We ran ωB97M-V/SMD//B3LYP-D4 on the oxidation of Ge(SiH3)2(OH)–SiH3 (SiGe model cluster) at the Ge–Si bond by CH3COOOH(aq) (3 additional explicit water molecules, 1 M etchant, stepwise oxidation) (remark: this method missed its lab check; the vibrations don't confirm a saddle; ωB97M-V's barriers for Ge and SiGe are far above those from measured etch rates) and found that its free energy of activation ΔG_act (25 °C, max. rise from reactants or any prior minimum) is 72.3 kJ/mol, its log10(k_Eyring/s⁻¹) per bond at 25 °C with 1 mol/L etchant is 0.1 and its log10 k_Eyring (second order, per bond, k in L mol⁻¹ s⁻¹, dilute limit, 25 °C) is 0.1. When LiNi2Si (Fm-3m, No. 225) is calculated with DFT (PBEsol) (remark: not checked against measurements), the total EPC strength λ is 0.267, the electron–phonon transport coupling parameter is 0.291 and the logarithmic mean phonon energy, ω_log is 19.8 meV. When a Zn atom (bonded to 4 O at 1.92 to 2.02 Å) in amorphous InGaZnO_x (In/Ga/Zn molar ratio 4/2/3) (pristine, quenched model 4) is calculated with LAK on r2SCAN geometries (remark: such values missed their lab check; a learned potential made the glass), the ⁶⁷Zn quadrupole coupling C_Q (eQV_zz/h) is 36.0 MHz. When a C atom (in C10H9Ru; bonded to 2 C and Ru, and to Pt of the surface) of the adsorbed product of the step RuCp2 → C10H9Ru* + H* (RuCp2 dissociates at a C-H bond of a ring) on adsorbate-free Pt (111) facet (surface coverage 0.94 nm⁻²) is calculated with r2SCAN ΔSCF on r2SCAN+rVV10 geometries (remark: its lab check passed, but had no case like this; the program warned about the relaxation's electronic state; the product may have lower forms), the C 1s XPS peak position on a Fermi-referenced binding-energy scale calibrated with one measured line is 284.26 eV. We ran r2SCAN meta-GGA on Ge_Si-Na_i in α-quartz SiO2 (P3221, No. 154) (q = +1) (remark: such values missed their lab check) and found that its initial-state shift in O 1s core-electron binding energy (ΔCEBE) from its perfect-crystal value, for a single atom 3.3 Å from the defect center is 1.10 eV, its initial-state Si 2p BE shift vs. pristine bulk (one atom at 3.4 Å from the defect center, lower-valued of 2 distinct environments there) is 1.03 eV, its Si 2p BE(defective) − BE(pristine), initial state only, single atom, higher-valued of 2 kinds of site at 3.4 Å from the defect centre is 1.09 eV, its initial-state shift in O 1s core-electron binding energy (ΔCEBE) from its perfect-crystal value, for a single atom 3.4 Å from the defect center is 1.24 eV, its initial-state shift in Si 2p core-electron binding energy (ΔCEBE) from its perfect-crystal value, for a single atom 3.9 Å from the defect center is 0.66 eV and its initial-state shift in O 1s core-electron binding energy (ΔCEBE) from its perfect-crystal value, for a single atom 4.0 Å from the defect center is 1.17 eV. When the gas-phase reaction TeMeI → TeMe + I is calculated with ωB97M(2)//PBE0-D3(BJ) (remark: spin-orbit coupling is treated only roughly), the BDE at 298 K is 166.1 kJ/mol. We ran rev-vdW-DF2 on Ru_4 on fully CH3-terminated Si(111) (one CH3 on each top Si atom) (most stable configuration found, no reaction with the surface) (remark: the same calculation in r2SCAN+rVV10 missed its lab check; may include a change of the surface itself; an atom lies within the surface; includes the cost of raising sunken adatoms to the surface) and found that its per-atom dissociation energy of the supported cluster into isolated adatoms is -1.67 eV. We ran HSE06 on r2SCAN+rVV10 geometries on monoclinic HfO2 (P21/c) with uncompensated O vacancies on 1.56% of O sites (Hf32O63 supercell, zero stress) (remark: not checked against measurements) and found that its HOMO energy relative to the polar Pca2_1 phase, anion-aligned is -0.06 eV and its CBM relative to the polar Pca21 phase's CBM, anion-aligned is -0.15 eV. We ran ωB97M-V//ωB97X-D3(BJ) on the gas-phase dissociation Co(C2H4)2⁺ → Co(C2H4)⁺ + C2H4 (remark: not checked against measurements; unsure, as CCSD(T) disagrees; the double hybrid and the other functionals disagree) and found that its reaction energy for dissociation at 0 K is 1.79 eV. We ran HSE06-D3(BJ)//r2SCAN+rVV10 on a neutral S atom on P's site in bare InP (001) slab with a mixed-dimer 2×4 reconstruction (2.77 nm² simulation cell) (remark: r2SCAN+rVV10 missed its lab check; includes a rearrangement of the surface) and found that its segregation energy from the seventh atomic layer to the fifth atomic layer (negative if favourable) is -0.17 eV. When W (Im-3m, No. 229) ((112)[-1-11] shear with a fixed superimposed hydrostatic pressure of 8 GPa, other stresses relaxed to their hydrostatic values, stress and strain in excess of the hydrostatic preload) is calculated with RPBE (remark: not checked against measurements), the ideal shear strength (ISS) taken as the first peak in true stress is 18.0 GPa and the shear strain (engineering) at peak stress is 17.5 %. When the reaction [C4H9S]* + HfCl4 → Cl* + [C4H9S]HfCl3 at a full inhibitor layer of butanethiol (bound by BuSH + OH* → C4H9S* + H2O; 3.0 per nm²), less one molecule per cell, on hydroxylated monoclinic ZrO2 (-111) surface with a bridging OH density of 4.5 nm⁻² (lateral cell area 1.33 nm², under 10 Pa of gas) is calculated with transition-state theory on r2SCAN+rVV10 (remark: not checked against measurements; from a constrained structure, not a true saddle; the products lie above the transition state; the top may be a constrained point on the way into the layer; with estimated vibrations), the log10 of the frequency factor for reaction of the adsorbed molecule in s⁻¹ at 250 °C is 13.1 and the decadic logarithm of the rate coefficient in s⁻¹ for reaction out of the adsorbed state at 250 °C is -3.4. We ran RPBE-D3//r2SCAN+rVV10 on WCl5/a-InGaZnO4, clean amorphous surface (molecular adsorption, coverage 0.86 nm⁻²) (remark: not checked against measurements; partly dissociated, with a bond stretched by over 18%; one small patch, and a learned potential made the glass; a bond of the surface opens) and found that its adsorption energy, defined as E(adsorbate/surface) − E(surface) − E(free adsorbate) is -3.37 eV. When an H atom (neighbours Ga at 1.68 Å (which has 4 O), Ga at 1.86 Å (3 O); nearest O at 2.48 and 2.60 Å) at an O vacancy holding one H (charge 0; as H on metal; the missing O was bonded to 3 Ga; nearest metals Ga at 1.5 Å, Ga at 1.8 Å, Ga at 2.1 Å, Ga at 3.2 Å and Ga at 3.7 Å) in amorphous ternary oxide containing gallium and zinc in a mole ratio of 5 to 1 is calculated with LAK on r2SCAN geometries (remark: not checked against measurements; a learned potential made the glass; this form is never the stable one in HSE06), the ¹H Fermi contact hyperfine coupling is 191 MHz, the A_min(¹H) (hyperfine principal value of smallest magnitude) is 183 MHz, the intermediate-magnitude principal value of the ¹H hyperfine tensor is 187 MHz and the A_max(¹H) (hyperfine principal value of largest magnitude) is 202 MHz. When lanthanum-doped wurtzite AlN (33.3% of cation sites) ((0001) monodomain film, in-plane biaxial strain +3%, a single quasi-random Al32La16N48 configuration) is calculated with DFT-LDA (remark: not checked against measurements), the elastic tensor component C11 is 166 GPa, the elastic tensor component C12 is 93 GPa, the elastic tensor component C13 is 99 GPa, the elastic tensor component C33 is 218 GPa and the elastic tensor component C44 is 50 GPa. When C_O in HfO2 (Pca21, No. 29) (charge -1, spin 1/2, on the O site with 4 Hf at a mean 2.18 Å, about C1 symmetry, nucleus: O with 4 Hf at 2.14 to 2.25 Å, 2.52 Å from the atom with the most spin) is calculated with PBEsol on HSE06 geometries (remark: the electron may be partly the host's own), the ¹⁷O isotropic hyperfine coupling constant is -23.8 MHz, the uniaxial hyperfine constant b of the oxygen-17 nucleus (A∥ = a + 2b) is -10.6 MHz, the ¹⁷O quadrupole coupling constant is 1.10 MHz and the net unpaired spin inside the atomic Voronoi polyhedron is 0.072 electrons. We ran LAK on r2SCAN geometries on a Ga atom (bonded to 5 O; 3.87 Å from the defect) at interstitial H (charge -1; as H on metal; nearest metals In at 2.0 Å, Ga at 2.1 Å, In at 2.2 Å, Ga at 2.6 Å and Ga at 3.0 Å) in amorphous InGaZnO_x (In/Ga/Zn molar ratio 2/2/1) (remark: such values missed their lab check; a learned potential made the glass; usually not the lowest form at this charge) and found that its nuclear quadrupole coupling constant C_Q of ⁷¹Ga is -19.6 MHz. We ran harmonic transition-state theory on optB88-vdW//rev-vdW-DF2 on CH2CHCHCH* → CHCHCHCH* + H* on the Al-terminated θ-CuAl2(001) surface (remark: the same calculation in rev-vdW-DF2 missed its lab check on barriers) and found that its log10 of the forward rate constant in s⁻¹ at 200 °C is 0.8, its log10 of the forward rate constant in s⁻¹ at 300 °C is 3.0, its log10 of the forward rate constant in s⁻¹ at 400 °C is 4.5 and its log10 kb (s⁻¹ per site, unit coverages) at 300 °C is 6.9. When the surface reaction NbCl5(ads) + SiCl3(ads) → NbCl4(ads) + SiCl4(ads) on Si-terminated NbSi2(10-12) is calculated with optB88-vdW//rev-vdW-DF2 (remark: the same calculation in rev-vdW-DF2 missed its lab check; the surface itself rearranges; a much lower path may exist; further bonds break past the saddle), the activation energy relative to the separately adsorbed reactants is 1.20 eV. When the reaction Ru(cymene)(chd)(g) + CH3OH(g) + 33/2 O2(g) → Ru(s) + 17 CO2(g) + 13 H2(g) (chd: 1,3-cyclohexadiene, cymene: p-cymene) is calculated with optB88-vdW//rev-vdW-DF2 (remark: this method missed its lab check, putting depositions too far uphill), the E_elec(products) − E_elec(reactants) is -63.86 eV, the reaction Gibbs energy at 200 °C with all gaseous species at partial pressures of 1 bar is -72.10 eV, the reaction Gibbs energy at 300 °C with all gaseous species at partial pressures of 1 bar is -73.40 eV and the reaction Gibbs energy at 400 °C with all gaseous species at partial pressures of 1 bar is -74.75 eV. When interstitial Ca in Al2Ca (Fd-3m) (in an open site, not as a dumbbell, lowest such form found) is calculated with r2SCAN + dilute-defect thermodynamics (remark: not checked against measurements), the apparent activation energy of defect formation at 300 °C in the perfectly stoichiometric compound is 5.18 eV, the effective formation energy at 300 °C with 0.2 at.% excess Al is 6.08 eV and the effective formation energy at 300 °C with 0.2 at.% excess Ca is 3.85 eV. When the band of the antisymmetric Si-O stretch of O bonded to two Si (one mode per cell) at the reacting site after the step O-H* + SiMe3(NMe2) → O-SiMe3* + HNMe2 on fully OH-covered Si-face 4H-SiC(0001) surface (one OH on each surface Si) (slab model with a cell area of 1.0 nm²) is calculated with r2SCAN+rVV10 (remark: not checked against measurements; an idealized termination; the product may have lower forms), the infrared band strength per cell for out-of-plane polarisation is 310 km/mol. When C14 ScOs2 (structure optimized with r2SCAN) is calculated with r2SCAN with spin–orbit coupling + Boltzmann transport with a constant mean free path (remark: not checked against measurements), the transverse orbital magnetoresistance Δρ/ρ at Bλ = 100 T nm (averaged over three axes) is 1.6 %, the transverse orbital magnetoresistance Δρ/ρ at Bλ = 1000 T nm (averaged over three axes) is 46 %, the longitudinal orbital MR ratio [ρ(B) − ρ(0)]/ρ(0) at Bℓ = 100 T nm, three-axis mean is 0.66 % and the longitudinal orbital MR ratio [ρ(B) − ρ(0)]/ρ(0) at Bℓ = 1000 T nm, three-axis mean is 16 %. When Si–N bond cleavage by H3PO4 together with H3O⁺ in the silicon nitride cluster model Si(NHSiH3)3-NH2 in aqueous solution (3 extra explicit H2O, [preassociated etchant] = 1 M, associative mechanism) is calculated with r2SCAN-D4/SMD//B3LYP-D4 (remark: this method missed its lab check; ωB97M-V's Si-N barriers are far below those from measured etch rates), the free energy of activation ΔG_act (25 °C, max. rise from reactants or any prior minimum) is 17.3 kJ/mol and the log10 of the Eyring rate constant per bond (s⁻¹) at 25 °C and 1 M preassociated etchant is 9.8. We ran r2SCAN+rVV10 on an isolated Al adatom on graphene (non-reacted adsorption configuration) (remark: this method missed its lab check) and found that its energy required to remove the adatom from the surface to vacuum as a free atom is 1.01 eV. We ran rev-vdW-DF2 on CH3Cl on Al/Rh-terminated RhAl(110) and found that its zero-point energy change on adsorption (ΔZPE) is 0.02 eV, its net atoms-in-molecules (AIM) charge of the adsorbate is 0.02 e, its work-function difference between the surface with and without the adsorbate, one adsorbate per 1.01 nm² is -0.74 eV and its top harmonic vibrational frequency of the adsorbed species is 3084 cm^-1. We ran r2SCAN+rVV10 on single zinc adatom on suspended monolayer MoS2 (1H polytype) without defects (remark: this method missed its lab check) and found that its E_bind at the most favourable binding site, free-atom reference, positive when bound is 0.19 eV, its ETS (through-sheet penetration, free atom = 0) is 4.98 eV, its E_f at the lowest-energy site (μ_Zn = bulk Zn) is 1.49 eV and its formation energy of the pass-through transition state, referenced to bulk Zn is 6.67 eV. We ran scalar-relativistic r2SCAN on an isolated neutral Ne–Tc atom pair (Φ = V/VC, with VC the bare-nucleus Coulomb repulsion, lowest electronic state found) (remark: not checked against measurements; r2SCAN's free Tc atom has a configuration that isn't the lowest in CCSD(T)) and found that its Coulomb screening factor for atoms 1.4 Å apart is 0.00288, its Coulomb screening factor for atoms 1.5 Å apart is 0.00206, its Coulomb screening factor for atoms 1.6 Å apart is 0.00152, its Coulomb screening factor for atoms 1.8 Å apart is 0.000769, its Coulomb screening factor for atoms 2 Å apart is 0.000388 and its Coulomb screening factor for atoms 2.2 Å apart is 0.000203. When a neutral C atom on As's site in GaAs(111)B-2×2 free of foreign adsorbates (1.66 nm² simulation cell) is calculated with RPBE//r2SCAN+rVV10 (remark: r2SCAN+rVV10 missed its lab check), the segregation energy from the fifth atomic layer to an adatom's place (negative if favourable) is 0.74 eV, the segregation energy from the fifth atomic layer to the top atomic layer (a site that bears an adatom) (negative if favourable) is 0.06 eV, the segregation energy from the fifth atomic layer to the top atomic layer (a threefold site) (negative if favourable) is 0.43 eV and the relative energy of the impurity in the third vs. the fifth atomic layer (negative if the third is more stable) is -0.29 eV. When La7Pt3 (P63mc, No. 186) (structure optimized with r2SCAN) is calculated with LAK, the product of bulk resistivity and electron mean free path for current along a, with constant mean free path is 37.5 ×10⁻¹⁶ Ω m², the product of bulk resistivity and electron mean free path for current along c, with constant mean free path is 26.9 ×10⁻¹⁶ Ω m² and the resistivity times electron mean free path (same λ for all states, from the directional mean of the conductivity) is 33.1 ×10⁻¹⁶ Ω m². We ran B2GP-PLYP-D3(BJ)//ωB97X-D3(BJ) on the gas-phase dissociative electron attachment e⁻ + CoCl2(PMe3) → CoCl2⁻ + PMe3 (remark: not checked against measurements; spin-contaminated) and found that its thermodynamic energy threshold E_thr at 0 K is -1.33 eV. When interstitial H in β-Si3N4 (P63/m) (net spin 0 μB at charge +1 and 1 μB at charge 0, in a metastable form at charge +1) is calculated with DD-r2SCAN (remark: a lower electronic state was found; one charge is never the lowest (negative U); one vibration describes it poorly; such values missed their lab check), the Huang–Rhys factor S for relaxation in charge state +1 from the geometry of charge state 0 is 14, the ħω_eff, charge state q = +1, along the +1/0 configuration coordinate is 351 meV and the ħω_eff, charge state q = 0, along the +1/0 configuration coordinate is 68 meV.